Calculated properties

HSE06 run on Mo2 Pt1 Ti3 (P4/mmm) (remark: doubtful: it includes the strain energy of another functional's geometry) finished: ΔEf = -0.42 eV per atom
PET-OMat-S (machine-learned potential) run on Co16 Cu3 Ni1 Ti4 (P-43m) finished: ΔEf = -0.11 eV per atom
PET-MAD-S 1.6 (machine-learned potential) run on Cd4HgS3Se2 (R3m) finished: ΔEf = -0.68 eV per atom
LDA run on TiVO4 (Pmma) (remark: doubtful: it includes the strain energy of another functional's geometry) finished: ΔEf = -3.13 eV per atom
MACE-MPA-0 (machine-learned potential) run on Co2 Fe3 Ni5 (P2/m) finished: ΔEf = -0.04 eV per atom
LDA run on VS (Pnma) (remark: doubtful: it includes the strain energy of another functional's geometry) finished: ΔEf = -1.15 eV per atom; vs observed: VS (phase not stated): formation enthalpy -188 kJ/mol (298 K)
PBEsol run on SnGe2C4Si (I-4) finished: ΔEf = 0.34 eV per atom
r2SCAN+rVV10 run on ScMoC2 (P63/mmc) finished: ΔEf = -0.53 eV per atom
PBEsol run on Ca4MgAg (P4/mmm) finished: ΔEf = -0.12 eV per atom
PET-OMat-S (machine-learned potential) run on Ti2InN (P63/mmc) finished: ΔEf = -1.11 eV per atom
optB88-vdW run on brookite TiO2 (remark: doubtful: it includes the strain energy of another functional's geometry) finished: ΔEf = -3.35 eV per atom; vs observed: formation enthalpy -941.8 kJ/mol (brookite, 298 K)
r2SCAN run on Ca1 F1 H1 (Pmc21) finished: ΔEf = -2.42 eV per atom
PBEsol run on Ge2 Hf2 Ti1 (P4/mbm) finished: ΔEf = -0.76 eV per atom
PBEsol run on P4 Pd2 Sr1 (I4/mmm) finished: ΔEf = -0.68 eV per atom
r2SCAN+SOC run on Ag3 Pd2 Sn1 (C2) finished: ΔEf = -0.15 eV per atom
LDA run on Zr2MoSi6 (C222) (remark: doubtful: it includes the strain energy of another functional's geometry) finished: ΔEf = -0.55 eV per atom
PET-OMAD-S (machine-learned potential) run on Al1 As4 Ga1 In4 Sb2 (C2/m) finished: ΔEf = -0.06 eV per atom
AM05 run on Ba2 Ca1 Ge3 La3 Sn3 (C2) (remark: doubtful: it includes the strain energy of another functional's geometry) finished: ΔEf = -0.68 eV per atom
PBEsol run on Mn1 Ru3 (Pmmn) finished: ΔEf = -0.01 eV per atom
r2SCAN run on Ba5 In2 Zn1 (Pbam) finished: ΔEf = -0.33 eV per atom
GAM run on Ba5 Sr4 (I4/mmm) (remark: doubtful: it includes the strain energy of another functional's geometry) finished: ΔEf = 0.01 eV per atom
PET-OMAD-S (machine-learned potential) run on La2AgCu (P4/mmm) finished: ΔEf = -0.28 eV per atom
r2SCAN run on Mo5 Ta1 W3 (Imm2) finished: ΔEf = -0.06 eV per atom
PBEsol+D3(BJ) run on As2 Ga3 P1 (Cmc21) (remark: doubtful: it includes the strain energy of another functional's geometry) finished: ΔEf = -0.28 eV per atom
r2SCAN run on V4Ni2Pd (Cmmm) finished: ΔEf = -0.12 eV per atom
HSE06 run on Mg1 O5 Zn4 (Immm) finished: ΔEf = -1.69 eV per atom
BLYP run on Cl6 Fr2 Ta1 (Fm-3m) (remark: doubtful: it includes the strain energy of another functional's geometry) finished: ΔEf = -1.67 eV per atom
HSE06 run on Zr2NbVO8F2 (Cm) finished: ΔEf = -3.15 eV per atom
LDA run on As3 O12 Sb1 Sc4 (R3m) (remark: doubtful: it includes the strain energy of another functional's geometry) finished: ΔEf = -2.68 eV per atom
PBEsol run on Cu5 P2 (Ibam) finished: ΔEf = -0.06 eV per atom
BLYP run on beta-ZrSi (remark: doubtful: it includes the strain energy of another functional's geometry) finished: ΔEf = -0.70 eV per atom; vs observed: ZrSi (orthorhombic): formation enthalpy -35.4 kcal/mol
r2SCAN-L run on Sc6Se5S (C2/m) (remark: doubtful: it includes the strain energy of another functional's geometry) finished: ΔEf = -1.78 eV per atom